Calculated properties

Formula	Symmetry	System	Functional	Remark	Result
amorphous InGaZnO₄ with 6.9 OH/nm²	-	band of the Ga-O stretch of O bonded to Ga and Si (mixed with the antisymmetric Si-Cl stretch of Cl bonded to Si; one mode per cell) at the reacting site before the step O-Si(SiCl3)Cl2* + H2O → O-Si(SiCl3)Cl(OH)* + HCl (earlier: Si2Cl6 binds at O-H and loses Cl as HCl; SiCl3 = trichlorosilyl), 1.2 nm² cell	r²SCAN+rVV10	such values missed their lab check in r2SCAN+rVV10; one small patch, and a learned potential made the glass	harmonic wavenumber 577 cm-1; harmonic wavenumber with D in place of H 575 cm-1
SiO₂	-	recoiling Si atom, α-quartz structure, bonded to 4 O, 180-atom cell at 0 K, kicked along [0.27 -1 0.73 -0.64], 49° from pointing at a bonded neighbour, on a line that passes 1.2 Å from the O atom 3.3 Å ahead, one trajectory after a recoil of 35.7 eV	r²SCAN molecular dynamics	-	potential energy over the perfect crystal's (at 36.33 fs) 26.67 eV; potential energy over the perfect crystal's (at 56.17 fs) 29.17 eV; potential energy over the perfect crystal's (at 81.84 fs) 25.80 eV; potential energy over the perfect crystal's (at 124.63 fs) 24.03 eV; potential energy over the perfect crystal's (at 185.98 fs) 19.70 eV; potential energy over the perfect crystal's (at 275.88 fs) 14.90 eV
Si(OEt)4 adsorbed on amorphous HfO2 with 6.7 F per nm²	-	coverage 0.84 per nm², intact	HSE06-D3//r²SCAN+rVV10	not checked against measurements; one small patch, and a learned potential made the glass; the surface is metastable, as it has a lower form	adsorption energy (negative if bound) -2.40 eV
hydroxyl-covered monoclinic ZrO₂(-111) with a bridging OH density of 4.5 × 10¹⁴ cm⁻²	-	F atom (bonded to S, and to Zr of the surface) of intact adsorbed SF6, coverage 0.75 per nm²	HSE06 ΔSCF on r²SCAN+rVV10 geometries	not checked against measurements; less sure, as electrons probably drifted into a level that the hole pulls down	core-level F 1s binding-energy shift (relative to F bonded to S in gaseous SF6) -1.10 eV
amorphous gallium-zinc oxide (1:1 Ga:Zn)	-	O atom (neighbours Ga at 1.79 Å (which has 4 O), Zn at 1.96 Å (4 O), Zn at 1.98 Å (3 O); 2.68 Å from the defect) at an O vacancy holding one H (charge 0; as H on metal; the missing O was bonded to 1 Ga and 3 Zn; nearest metals Zn at 1.9 Å, Zn at 2.1 Å, Ga at 2.1 Å, Zn at 3.0 Å and Ga at 3.3 Å)	DFT-r2SCAN	a learned potential made the glass; the structure isn't a minimum in HSE06; it may ionize in a larger cell; this form is never the stable one in HSE06	net s spin on the atom (in its PAW sphere) 0.004 electrons; net p spin on the atom (in its PAW sphere) 0.019 electrons
ordered Hf₀.₅Zr₀.₅O₂	Pc, #7	defect pair of a W atom occupying a Hf lattice site and an Al atom occupying a Zr lattice site (W_Hf–Al_Zr), polar orthorhombic phase, Hf and Zr in alternate (001) planes, charge -3, spin 1, about C1 symmetry, nucleus: Zr with 7 O at 2.04 to 2.29 Å, 3.44 Å from the atom with the most spin	PBEsol on HSE06 geometries	hardly checked against measurements for such a metal; the isotropic part lacks core polarization	axial ⁹¹Zr hyperfine coupling b (A∥ = a + 2b) 0.54 MHz
interstitial O near the interface of amorphous Al2O3 on amorphous In3GaZn2O8	-	3.6 Å into the amorphous Al2O3 from interface 1, bonded to 1 Al + 1 In + 1 O at charge +1, bonded to 3 Al at charge -2	HISS	one site in one model; shallow levels aren't counted; its depth differs with its charge	stable charge with the Fermi level at the VBM of amorphous In3GaZn2O8 1 e; stable charge with the Fermi level at the CBM of amorphous In3GaZn2O8 -2 e
a-Al₂O₃/a-InGaZn₄O₇ stack	-	interstitial H (charge +1; 6.9 Å into the amorphous InGaZn4O7 from the interface; nearest its centre are H at 0.0 Å, O at 1.0 Å and O at 2.1 Å) in a stack	PBEsol on HSE06 geometries	atoms' shifts narrowly missed their lab check; one small model of the interface; atoms move off their sites	initial-state Zn 2p binding-energy shift caused by the defect (one atom 2.7 Å from the defect's centre) 0.40 eV; initial-state Ga 2p binding-energy shift caused by the defect (one atom 2.8 Å from the defect's centre) 0.21 eV; initial-state O 1s binding-energy shift caused by the defect (one atom 2.8 Å from the defect's centre, the lower in value of 2 sorts there) 0.05 eV; initial-state O 1s binding-energy shift caused by the defect (one atom 2.8 Å from the defect's centre, the higher in value of 2 sorts there) 0.62 eV; initial-state In 3d binding-energy shift caused by the defect (one atom 2.8 Å from the defect's centre) 0.29 eV; initial-state O 1s binding-energy shift caused by the defect (one atom 2.9 Å from the defect's centre) 0.22 eV
amorphous indium-gallium oxide (1:5 In:Ga)	-	Ga atom (bonded to 5 O; 1.99 Å from the defect) at an O vacancy (charge +2; the missing O was bonded to 3 Ga; nearest metals Ga at 1.9 Å, Ga at 1.9 Å, Ga at 2.0 Å, Ga at 3.5 Å and Ga at 3.6 Å)	LAK on r²SCAN geometries	such values missed their lab check; a learned potential made the glass	quadrupole coupling C_Q of ⁷¹Ga 17.9 MHz
one B atom on free-standing monolayer h-BN with a six-atom hole (one ring) whose 6 rim atoms each carry one H	-	where it lands	r²SCAN+rVV10	-	harmonic wavenumber of the guest with the sheet held still (highest mode) 644 cm-1; harmonic wavenumber of the guest with the sheet held still (2nd highest mode) 452 cm-1; harmonic wavenumber of the guest with the sheet held still (3rd highest mode) 230 cm-1
H_i in the interfacial region of SiO₂ on Si(001)	-	1.2 Å into the Si from interface 1, bonded to 2 Si at charge +1, bonded to 1 Si at charge -1	HISS	one site in one model; a metastable level in HSE06; the same calculation in HSE06 missed its lab check	transition level above valence band of Si (+1/0) 0.94 eV; transition level above valence band of Si (0/-1) 0.98 eV
cluster of 4 Bi atoms on a single layer of 1T-PtSe₂	-	unreacted with the surface	HSE06+D3(BJ)//r²SCAN+rVV10	the same calculation in r2SCAN+rVV10 missed its lab check	energy of the heaped or upright form less the flat-lying form -1.22 eV
beta-Ga2O3	C2/m	F on O's site next to Fe on Ga's site, in its lowest form at each charge	DD-r²SCAN	the pair may not be bound; not checked against measurements	transition level above valence band (+2/+1) 0.62 eV; pressure coefficient of the transition level's height above the valence band (+2/+1) 13 meV/GPa; pressure coefficient of the transition level's depth below the conduction band (+2/+1) 31 meV/GPa
SiC	F-43m, #216	Al on Si's site at the Si core of the 30° Shockley partial, Burgers vector 1/6⟨112⟩, line along ⟨110⟩, glide plane (111), core structure: glide set, with its core atoms paired along the line, one defect per 12.3 Å of line	DFT-r2SCAN	-	distance from Al to its nearest atom (in the bulk, charge -1) 1.97 Å; Löwdin charge of Al (in the bulk, charge -1) 0.82 e
AlN(0001) slab with three F adatoms per four first-layer Al atoms	-	surface Al atom (bonded to 3 N; 2.1 Å below the adsorbate-free surface's top heavy atom) beside reacted InMe3 (split into C2H6In (on Al and F) and CH3 (on Al)), coverage 1.00 per nm²	HSE06 ΔSCF on r²SCAN+rVV10 geometries	its lab check passed, but had no case like this; the slab has an unscreened polarization field; the slab's own field lowers the top's lines by roughly 0.55 eV against the substrate's; other products may be lower	core-level Al 2p3/2 binding-energy shift (relative to the substrate's own line) 0.68 eV
clean Si₀.₂₅Ge₀.₇₅(001)-2×1	-	gain peak (mostly the Si-H stretch of SiH2 bonded to C and Si) in the infrared difference spectrum (after less before, reacting groups only, field normal to the surface, 20 cm-1 line width) of the step SiH3CH3(g) → SiH2CH3* + H* (at the two atoms of one dimer (bare Si and bare Si)), 2.5 nm² cell	r²SCAN+rVV10	not checked against measurements; the product may have lower forms	infrared intensity gained (per cell, as that of one line of the same height) 24 km/mol